{"formula": "MnCdAl2 intermetallic", "sg": "I4/mmm, tetragonal", "case": "on the lattice of MnGaAl2", "xc": "r2SCAN meta-GGA", "net magnetic moment [μB/atom]": 0.46}
{"formula": "Cr2MoAu12 intermetallic", "sg": "I4/m, tetragonal", "xc": "DFT-LDA", "net magnetic moment [μB/atom]": 0.52}
{"formula": "Pt2CoAl4", "sg": "P4/mmm", "xc": "HISS", "net magnetic moment [μB/atom]": 0.23}
{"formula": "FeCoPd4Pt10", "sg": "C2/m", "xc": "DFT (PBEsol)", "net magnetic moment [μB/atom]": 0.48}
{"formula": "PuIn3 intermetallic", "sg": "P4/mmm, tetragonal", "case": "+1.6% biaxial strain in the (001) plane", "xc": "HSE06 hybrid DFT", "remark": "not the ground state", "net magnetic moment [μB/atom]": 0.00}
{"formula": "Rh5Co", "sg": "P4/mmm", "xc": "rMS-RPBEl", "net magnetic moment [μB/atom]": 0.00}
{"formula": "CoFe5", "sg": "Amm2", "xc": "r2SCAN meta-GGA", "net magnetic moment [μB/atom]": 2.40}
{"formula": "α-Co", "sg": "P63/mmc, hexagonal", "case": "spins 90° spiral", "xc": "DFT-LDA", "net magnetic moment [μB/atom]": 0.00, "experimental value": "Co (hcp, P63/mmc): saturation moment per atom = 1.7 μB"}
{"formula": "Nd3FeSn intermetallic", "sg": "Pm-3m, cubic", "xc": "PBEsol+SOC", "remark": "doubtful", "net magnetic moment [μB/atom]": 1.89}
{"formula": "strontium copper chromium sulfide (SrCuCrS3)", "sg": "P21/m, monoclinic", "case": "spins parallel", "xc": "DFT-LDA", "net magnetic moment [μB/atom]": 0.50}
{"formula": "Cr7Ru intermetallic", "sg": "I4/mmm, tetragonal", "xc": "r2SCAN meta-GGA", "remark": "doubtful", "net magnetic moment [μB/atom]": 0.25}
{"formula": "cobalt nickel germanide (CoNi2Ge)", "sg": "P4/mmm, tetragonal", "xc": "vdW-DF-C09", "net magnetic moment [μB/atom]": 0.22}
{"formula": "LaCo", "sg": "P63/mmc", "case": "+1% biaxial strain in the (0001) plane", "xc": "DFT (PBEsol)", "remark": "doubtful", "net magnetic moment [μB/atom]": 0.27}
{"formula": "lutetium cobalt gallium oxide (LuCoGaO4)", "sg": "Cm, monoclinic", "case": "at 12 GPa", "xc": "optPBE-vdW", "net magnetic moment [μB/atom]": 0.00}
{"formula": "CeScNi2Bi2 intermetallic", "sg": "P-4m2, tetragonal", "case": "on the lattice of LaCeNi2Bi2", "xc": "DFT (PBEsol)", "net magnetic moment [μB/atom]": 0.15}
{"formula": "gadolinium lanthanum oxide (GdLa3O)", "sg": "P4/mmm, tetragonal", "xc": "DFT (PBEsol)", "net magnetic moment [μB/atom]": 0.00}
{"formula": "CoPd4Ga5", "sg": "P4/mmm", "xc": "r2SCAN meta-GGA", "net magnetic moment [μB/atom]": 0.09}
{"formula": "sodium ruthenium bromide (Na2RuBr6)", "sg": "R-3, rhombohedral", "case": "on the lattice of Ag2RuBr6", "xc": "r²SCAN+rVV10", "net magnetic moment [μB/atom]": 0.22}
{"formula": "Fe2Co7Pt3 intermetallic", "sg": "Cm, monoclinic", "xc": "r2SCAN meta-GGA", "net magnetic moment [μB/atom]": 1.64}
{"formula": "Sb2CrO2S3", "sg": "I4/mmm, tetragonal", "case": "spins alternating (001) planes", "xc": "r2SCAN meta-GGA", "net magnetic moment [μB/atom]": 0.00}
{"formula": "V3CrC2N2", "sg": "P-6m2, hexagonal", "xc": "HSE06 hybrid DFT", "net magnetic moment [μB/atom]": 0.47}
{"formula": "Ti2O3", "sg": "Ia-3", "xc": "r2SCAN meta-GGA", "net magnetic moment [μB/atom]": 0.40}
{"formula": "CrV2S4Se2", "sg": "P3m1, trigonal", "case": "+1.5% biaxial strain in the (0001) plane", "xc": "rev-vdW-DF2", "net magnetic moment [μB/atom]": 0.16}
{"formula": "Pt2VS4Te2", "sg": "C2/m, monoclinic", "xc": "rev-vdW-DF2", "net magnetic moment [μB/atom]": 0.14}
{"formula": "Ta2W2Co intermetallic", "sg": "I4/mmm, tetragonal", "xc": "r²SCAN+SOC", "remark": "not the ground state", "net magnetic moment [μB/atom]": 0.35}
{"formula": "PdNi7 intermetallic", "sg": "P-6m2, hexagonal", "xc": "HSE06 hybrid DFT", "remark": "doubtful: the cell isn't fully relaxed", "net magnetic moment [μB/atom]": 0.82}
{"formula": "Ru4IrCo intermetallic", "sg": "P3m1, trigonal", "case": "-2.4% uniaxial strain along [11-20]", "xc": "PBEsol+SOC", "net magnetic moment [μB/atom]": 0.20}
{"formula": "NbMoRuCo", "sg": "F-43m", "case": "-2.4% uniaxial strain along [111]", "xc": "DFT (PBEsol)", "net magnetic moment [μB/atom]": 0.09}
{"formula": "iron titanium oxide (FeTiO3)", "sg": "Pnma, orthorhombic", "case": "on the lattice of CdTiO3", "xc": "r2SCAN meta-GGA", "net magnetic moment [μB/atom]": 0.80}
{"formula": "CoNi4Cu3 intermetallic", "sg": "P2/m, monoclinic", "case": "+2% biaxial strain in the (001) plane", "xc": "HSE06 hybrid DFT", "net magnetic moment [μB/atom]": 0.71}
{"formula": "manganese ruthenium gold antimonide (Mn2RuAuSb2)", "sg": "P-4m2, tetragonal", "case": "+2% uniaxial strain along [110]", "xc": "DFT (PBEsol)", "net magnetic moment [μB/atom]": 1.18}
{"formula": "CuFeBr2I2", "sg": "P1", "case": "-2% biaxial strain in the (010) plane", "xc": "r²SCAN+rVV10", "net magnetic moment [μB/atom]": 0.00}